DFT-r2SCAN gives Mn2PbNb2O9 (Cmc2_1, orthorhombic) a highest spin moment of any atom of 3.810 μB. PBE+D3(BJ) predicts that MoVS2Se2 (P-6m2, hexagonal) (+1.5% biaxial strain in the (0001) plane) has an electronic DOS in a window of about ±0.2 eV centered on the Fermi energy of 0.403 states/eV per atom, a DOS spin polarization near EF of -54.11 %, a highest spin moment of any atom of 0.659 μB, an E_strain of 5.267 meV per atom and a ⟨σ∥⟩ (tension positive) of 3.233 GPa. DFT-PBEsol predicts that a sheet of GeGaSbTe4 (+2.4% biaxial strain in its plane) has an E_strain of 5.745 meV per atom and a mean in-plane 2D stress (positive = tensile) of 2.366 N/m. DFT-PBE gives copper aluminium ditelluride (CuAlTe2) (R-3m, rhombohedral) a transverse elastic wave velocity in the polycrystal of 2.100 km s⁻¹ and a Debye temperature derived from elastic moduli of 245.3 K. As measured, CuAlTe2 (chalcopyrite, I-42d) has a Debye temperature of 303 K. SevenNet-0 (machine-learned potential) predicts that SrZrRu6Si4 (P6/mmm) has a cell volume per atom of 16 Å³/atom. DFT-PBEsol predicts that Fe3ZnC (Pm-3m, cubic) (remark: doubtful) has a single-crystal elastic constant C11 of 468.2 GPa, a single-crystal elastic constant C12 of 128.1 GPa, a VRH Poisson's ratio of 0.291 and an isotropic aggregate VP of 7.150 km s⁻¹. PET-OMAD-S (machine-learned potential) gives V2Nb3CN4 (Immm, orthorhombic) a ΔEf of -1.1 eV atom⁻¹. PET-OMAD-S (machine-learned potential) gives ordered PbS0.75Te0.25 (P-1, triclinic) a cell volume per atom of 28 Å³/atom. r2SCAN+rVV10 predicts that SnZnO2 (R3m, rhombohedral) (remark: doubtful) has a hole effective mass (harmonic mean over directions) of 1.126 m_0. rev-vdW-DF2 gives ordered Sn0.5Ge0.5Te (R3m, rhombohedral) a lowest zone-center optical phonon frequency (negative if imaginary) of 59.60 cm-1. DFT-PBEsol predicts that PdCuCoSn (F-43m, cubic) (at 5 GPa) (remark: doubtful) has a magnetic moment of 0.3 Bohr magnetons per atom. PET-OMAD-S (machine-learned potential) gives Ge3C (P-4m2, tetragonal) a single-crystal elastic constant C44 of 76.79 GPa, a VRH Poisson's ratio of 0.268, a Vickers hardness predicted by an empirical model of 8.613 GPa, an isotropic aggregate VP of 5.627 km s⁻¹, a transverse elastic wave velocity in the polycrystal of 3.168 km s⁻¹ and a Debye temperature derived from elastic moduli of 409.8 K. HSEsol gives GeSi2O6 (C2, monoclinic) (+3% biaxial strain in the (001) plane, other dimensions held) a calculated bandgap of 6.3 eV. PBE0@PBE predicts that BaSrZr2O6 (P4/mmm) (at 2 GPa) has a calculated smallest valence-to-conduction band gap at the same k-point of 6.113 eV. MACE-MPA-0 (machine-learned potential) predicts that Cu5Pt3Ni2 (P2/m, monoclinic) has a lowest zone-center optical phonon frequency (negative if imaginary) of 56.72 cm-1. SevenNet-l3i5 (machine-learned potential) gives Pb4PtO6 (R-3c, rhombohedral) a ΔEf of -0.9 eV atom⁻¹. SevenNet-0+D3(BJ) (machine-learned potential) gives ordered Al0.75Sc0.125In0.125N (R-3m, rhombohedral) a ΔEf of -1.2 eV atom⁻¹. DFT (LDA) predicts that a 2D slab of ordered In0.75Ga0.25Se0.75S0.25 (-1.2% biaxial strain in its plane) (remark: doubtful) has a smallest first-neighbour distance of sulfur of 2.313 Å. PET-MAD-S 1.6 (machine-learned potential) predicts that rock-salt ScBi (Fm-3m) (-0.5% uniaxial strain along [111]) has an E_strain of 0.146 meV per atom and a tension-positive uniaxial stress of -0.260 GPa. DFT-PBEsol predicts that CrCl2 (Pnn2) (-2.4% biaxial strain in the (001) plane) has a longest Cl bond length in the first coordination shell of 2.369 Å and a lattice strain Δd/d0 of the (001) planes of 1.039 %. DFT-PBE predicts that Mg3AsBi (Cmme, orthorhombic) (at 4 GPa) has a unit-cell edge length a of 7.603 Å, a length of lattice vector b of 10.26 Å, a lattice constant c of 6.270 Å, a calculated density of 4.847 g/cc, an average nearest-neighbor distance ⟨dNN⟩ of 2.635 Å and a smallest first-neighbour distance of bismuth of 2.946 Å. PBE+D3(BJ) gives AlBNAs (P-6m2) a hole effective mass (harmonic mean over directions) of 0.157 m_0. DFT-PBEsol predicts that titanium monosilicide (TiSi) (Cmmm, orthorhombic) (-1% uniaxial strain along [001]) has an electronic DOS in a window of about ±0.2 eV centered on the Fermi energy of 0.541 states/eV per atom, an E_strain of 0.911 meV per atom and a tension-positive uniaxial stress of -2.008 GPa. DFT-PBE predicts that PbGe (F-43m, cubic) (on the lattice of SnGe) has a bulk elastic modulus of 57 GPa.